formula & symmetry & theory & remark & enthalpy of formation [eV/atom] & experiment \\
\hline
PdAu$_{2}$Sn & F$\bar{4}$3m & RPBE & doubtful: it includes the strain energy of another functional's geometry & -0.17 & - \\
cubic HfO$_{2}$ & Fm$\bar{3}$m & GGA-PBEsol & - & -3.51 & HfO2 (phase not stated): formation enthalpy = -271.5 kcal/mol (298 K) \\
Hf3Nb2Se8Te2 & P3m1 & GGA-PBE & doubtful: it includes the strain energy of another functional's geometry & -0.99 & - \\
CsFeMo2O8 & P-3m1 & SCAN & - & -2.14 & - \\
Ga5AlP3As3 & Cm & PET-OMat-S (machine-learned potential) & - & -0.39 & - \\
ordered Sr$_{0.5}$Ca$_{0.5}$TiO$_{3}$ & I$\bar{4}$2m & GGA-PBEsol & - & -3.27 & - \\
Ba$_{3}$HfSn$_{2}$S$_{9}$ & Cmmm & GGA-PBEsol & - & -1.29 & - \\
DyMnSi & Pnma & GGA-PBE & - & -0.54 & - \\
ordered Sr$_{0.5}$Ca$_{0.5}$WS$_{3}$ & P4/mmm & AM05 & doubtful: it includes the strain energy of another functional's geometry & -0.76 & - \\
TiMoN2 & P-3m1 & revTPSS & - & -1.03 & - \\
Sr$_{2}$TiFeO$_{6}$ & Fm$\bar{3}$m & AM05 & doubtful: it includes the strain energy of another functional's geometry & -2.55 & - \\
KRbInAgCl6 & F-43m & GGA-PBEsol & - & -1.38 & - \\
alpha-AlPO$_{4}$ & - & GGA-PBEsol & doubtful: it includes the strain energy of another functional's geometry & -2.56 & formation enthalpy = -1733.4 kJ/mol (berlinite, 298.15 K) \\
InGaAlAs$_{3}$ & P3m1 & r2SCAN+D3(BJ) & doubtful: it includes the strain energy of another functional's geometry & -0.45 & - \\
ordered PbTe$_{0.5}$S$_{0.5}$ & P4/mmm & r²SCAN & - & -0.50 & - \\
MnFe7 & Cmmm & GGA-PBEsol & - & 0.02 & - \\
CuSe & P4/nmm & rev-vdW-DF2 & - & -0.08 & CuSe (P63/mmc): formation enthalpy = -0.205 eV/atom (298 K) \\
Ti$_{3}$PtPd$_{2}$Ge$_{3}$ & Amm2 & GGA-PBE & - & -0.71 & - \\
Pd$_{6}$Si$_{2}$Ge & P$\bar{6}$ & MS2 & doubtful: it includes the strain energy of another functional's geometry & -0.66 & - \\
ordered Mg$_{0.375}$Hg$_{0.375}$Zn$_{0.25}$Se & Cmm2 & DFT-LDA & - & -0.69 & - \\
PdCoGeSi & Pmn2$_{1}$ & GGA-PBEsol & doubtful: it includes the strain energy of another functional's geometry & -0.45 & - \\
ordered In$_{0.5}$Al$_{0.5}$P$_{0.5}$Sb$_{0.5}$ & P$\bar{4}$m2 & GGA-PBEsol & - & -0.17 & - \\
PtReSe$_{4}$ & P2/m & GGA-PBEsol & doubtful: it includes the strain energy of another functional's geometry & -0.16 & - \\
Li$_{4}$SiCS$_{6}$ & C2 & PET-OMat-S+D3(BJ) (machine-learned potential) & - & -0.82 & - \\